Simulation summary

LaOBr (space group No. 129) by r²SCAN+rVV10 -> atomization energy per atom 6.19 eV atom⁻¹
B2 RuGa (space group No. 221), r²SCAN-relaxed geometry by RPA -> atomization energy per atom 4.98 eV atom⁻¹
WOF4 (space group P-1) by r2SCAN -> atomization energy per atom 5.16 eV atom⁻¹
α-BeBr$_2$, at the r2SCAN+rVV10 geometry by AFQMC -> atomization energy per atom 3.32 eV atom⁻¹ [expt.: cohesive energy = 208.2 kcal/mol (298 K)]
tetragonal PbTiO$_3$ (space group No. 99) by r2SCAN -> atomization energy per atom 5.73 eV atom⁻¹
Cr2N (space group P-31m) by r2SCAN -> atomization energy per atom 4.35 eV atom⁻¹ [expt.: cohesive energy = 4.78 eV per atom (hexagonal, atomization enthalpy at 298 K, thermochemical cycle)]
H-form P$_4$O$_{10}$, r²SCAN-relaxed geometry by AFQMC -> atomization energy per atom 5.02 eV atom⁻¹ [expt.: cohesive energy = 4.9512 eV per atom (hexagonal, 0 K)]
KB$_3$O$_5$ (space group No. 14) by r²SCAN+rVV10 -> atomization energy per atom 6.40 eV atom⁻¹
Pd3P2S8 (space group P-3m1) by r2SCAN -> atomization energy per atom 3.67 eV atom⁻¹
zircon LuVO$_4$ by r2SCAN -> atomization energy per atom 6.61 eV atom⁻¹
BaLa2In2Se7 (space group Pbam) by r²SCAN+rVV10 -> atomization energy per atom 4.63 eV atom⁻¹
ScF3 (space group Pm-3m) by r2SCAN -> atomization energy per atom 5.92 eV atom⁻¹ [expt.: cohesive energy = 5.86 eV per atom (heats of formation)]
orthorhombic ZnGeN$_2$ by r2SCAN -> atomization energy per atom 4.07 eV atom⁻¹
2H-SnS2 (space group P-3m1) by r2SCAN -> atomization energy per atom 3.52 eV atom⁻¹ [expt.: cohesive energy = 3.49 eV per atom (heats of formation)]
RbSc(SeO3)2 (space group P63mc) by r²SCAN+rVV10 -> atomization energy per atom 4.69 eV atom⁻¹
Magnéli phase V$_4$O$_7$ by r2SCAN -> atomization energy per atom 6.17 eV atom⁻¹ [expt.: cohesive energy = 6.0567 eV per atom (triclinic, 0 K)]